First-principles data

Crystal & Symmetry & System & Method & Remark & Local p-channel spin population (PAW-sphere projection) [electrons] \\
\hline
sinoite (Si2N2O) & - & Cr substituting for Si (Cr_{Si}), charge 0, spin 1, about C1 symmetry, nucleus: N with 2 Si at 1.71 to 1.72 Å and 1 Cr at 1.82 Å, 1.82 Å from the atom with the most spin & hybrid DFT (HSE06) & - & -0.018 \\
monoclinic ZrO2 & - & complex formed by C substituting for O and Si substituting for Zr (C_{O}–Si_{Zr}), charge -1, spin 1/2, on the O site with 4 Zr at a mean 2.21 Å, about C1 symmetry, nucleus: O with 3 Zr at 2.04 to 2.17 Å, 3.12 Å from the atom with the most spin & hybrid DFT (HSE06) & this charge is never the stable one & 0.014 \\
HfO2 & Pca21, #29 & complex formed by C substituting for O and Sc substituting for Hf (C_{O}–Sc_{Hf}), charge 0, spin 1/2, on the O site with 3 Hf at a mean 2.10 Å, about C1 symmetry, nucleus: O with 2 Hf at 2.00 to 2.05 Å and 1 Sc at 2.31 Å, 2.86 Å from the atom with the most spin & hybrid DFT (HSE06) & this charge is never the stable one; the electron may be partly the host's own & 0.018 \\
wurtzite ZnO & P63mc, #186 & complex formed by N substituting for O and Na substituting for Zn (N_{O}–Na_{Zn}), charge -1, spin 1/2, about C3v symmetry, nucleus: N with 3 Zn at 1.93 Å and 1 Na at 2.30 Å, part of the defect and with the most spin & hybrid DFT (HSE06) & - & 0.545 \\